Computed values

crystal & case & theory & remark & infrared intensity (per cell, field normal to the surface) [km/mol] \\
\hline
hydroxylated α-cristobalite SiO$_{2}$(101) (single silanols, 4.9 OH/nm²) & band of the O-H stretch of hydrogen-bonded OH bonded to Si (the lower in wavenumber of 2 such; one mode per cell) at the reacting site after the step O-H* + SiMe3(NEt2) → O-SiMe2(NEt2)* + CH4, lateral cell size 1.6 nm² & rev-vdW-DF2 & not checked against measurements; the product may have lower forms & 1200 \\